Calculated properties

the gas-phase dissociative ionization e⁻ + n-C4F9 → n-C3F7⁺ + CF2 + 2 e⁻, parent molecule: nonafluorobutyl radical; ωB97M-V//ωB97X-D3(BJ) (remark: not checked against measurements); thermochemical onset at 0 K 11.19 eV
the gas-phase dissociative ionization e⁻ + HfCp(OH)3 → HfCp(OH)2⁺ + OH + 2 e⁻; ωB97M-V//ωB97X-D3(BJ) (remark: not checked against measurements); thermochemical onset at 0 K 11.19 eV
gas-phase ion-pair formation e⁻ + Si(OMe)3(OAc) → Si(OMe)2(OAc)⁺ + OCH3⁻ + e⁻; B2GP-PLYP-D3(BJ)//ωB97X-D3(BJ) (remark: not checked against measurements); thermochemical onset at 0 K 9.03 eV
the gas-phase dissociative electron attachment e⁻ + SiMe2(OSiMe3)2 → (CH3)3SiOSi(CH3)OSi(CH3)3 + CH3⁻, parent molecule: octamethyltrisiloxane; ωB97M-V//ωB97X-D3(BJ) (remark: not checked against measurements); thermochemical onset at 0 K 4.11 eV
the gas-phase dissociative electron attachment e⁻ + Ir(acac) → Ir⁻ + acac, acac: acetylacetonato; PBE0-D3(BJ)//ωB97X-D3(BJ) (remark: not checked against measurements); thermochemical onset at 0 K 1.73 eV
dissociative electron attachment to gas-phase InOCl yielding O⁻ and InCl; PBE0-D3(BJ)//ωB97X-D3(BJ) (remark: not checked against measurements); thermochemical onset at 0 K 0.70 eV
gas-phase dissociative ionization e⁻ + AlMeF2 → AlF2⁺ + CH3 + 2 e⁻; PBE0-D3(BJ)//ωB97X-D3(BJ) (remark: not checked against measurements); thermochemical onset at 0 K 12.29 eV
the gas-phase dissociative electron attachment e⁻ + SnH2 → SnH + H⁻; ωB97M-V//ωB97X-D3(BJ) (remark: not checked against measurements); thermochemical onset at 0 K 1.82 eV
the gas-phase ion-pair formation e⁻ + Nb(NEt2)2 → Nb(NEt2)⁻ + NEt2⁺ (rearranged) + e⁻; r²SCAN-D4//ωB97X-D3(BJ) (remark: not checked against measurements); thermochemical onset at 0 K 8.39 eV
gas-phase Ta(NH2)3⁺ production via e⁻ + Ta(NH2)4 → Ta(NH2)3⁺ + NH2 + 2e⁻; CCSD(T)//ωB97X-D3(BJ) (remark: not checked against measurements); thermochemical onset at 0 K 9.54 eV
gas-phase dissociative electron attachment e⁻ + IrCp(C2Me2)(CO) → Ir(C2Me2)(CO) + Cp⁻, C2Me2: 2-butyne; r²SCAN-D4//ωB97X-D3(BJ) (remark: not checked against measurements); thermochemical onset at 0 K 1.86 eV
electron-impact cracking of AsClBr2 gas to AsBr2⁺ + Cl + 2e⁻; CCSD(T)//ωB97X-D3(BJ) (remark: not checked against measurements); thermochemical onset at 0 K 11.43 eV